crystal, symmetry, method, result
C14H12ClNO3S, P-1, r²SCAN+rVV10 shifted to the HSE06 gap, n at 589 nm along the indicatrix axis 40° from the crystallographic c axis 1.67; index of refraction at 43° to the b-axis for a wavelength of 589 nm 1.85; refractive index for 589 nm light polarised at an angle of 39° to the a-axis 1.92
monoclinic CrTiF6, No. 12, r²SCAN+U shifted to the HSE06 gap, "n (E ∥ c, λ = 589 nm) 1.63; b-axis refractive index at 589 nm 1.65; refractive index n at 589 nm for polarisation normal to (100) 1.74"
Rb2AgVS4, Fddd, r²SCAN+rVV10 shifted to the HSE06 gap, "refractive index along the a axis at 589 nm 2.56; b-axis refractive index at 589 nm 2.43; n (E ∥ c, λ = 589 nm) 2.38"
orthorhombic KNaSrCl4, No. 74, r²SCAN+rVV10 shifted to the HSE06 gap, "refractive index along the a axis at 589 nm 1.59; b-axis refractive index at 589 nm 1.61; n (E ∥ c, λ = 589 nm) 1.60"
triclinic DyPSeS3, No. 2, r²SCAN+rVV10 shifted to the HSE06 gap, n at 589 nm along the indicatrix axis 23° from the crystallographic c axis 2.35; index of refraction at 32° to the b-axis for a wavelength of 589 nm 2.50; refractive index for 589 nm light polarised at an angle of 18° to the a-axis 2.56
RbPO3, P21/c, r²SCAN shifted to the HSE06 gap, b-axis refractive index at 589 nm 1.50; n at 589 nm along the indicatrix axis 39° from the crystallographic c axis 1.51; refractive index for 589 nm light polarised at an angle of 13° to the a-axis 1.53
tetragonal Pr4SmN5, No. 79, r²SCAN shifted to the HSE06 gap, "refractive index at 589 nm (E ⊥ c) 2.89; n (E ∥ c, λ = 589 nm) 3.19"
monoclinic GdSiO3(OH), No. 14, r²SCAN shifted to the HSE06 gap, "refractive index (589 nm, nearly ⊥ bc plane) 1.70; n at 589 nm along the indicatrix axis 8° from the crystallographic c axis 1.73; b-axis refractive index at 589 nm 1.75"